Calculations on chalcopyrite cadmium germanium diphosphide in I4̄2d with r2SCAN with spin-orbit coupling yield a Rashba contribution to the spin texture at the conduction band edge (r2SCAN) of 0.00 % and a ΔE_valley (VBM, r2SCAN) of 0.000 meV.
With r2SCAN with spin-orbit coupling, we obtain for ZnTe (zinc telluride) in R3m a Rashba contribution to the spin texture at the conduction band edge (r2SCAN) of 0.00 % and a ΔE_valley (VBM, r2SCAN) of 0.000 meV.